Simulation summary

* Ti2N (P42/mnm), interstitial Na: DFT (r2SCAN) μ(Na) 0 μ_B, trace of the relaxation volume tensor 10.9 Å3, minimum Na-Ti distance 2.33 angstrom, minimum Na-N distance 2.53 angstrom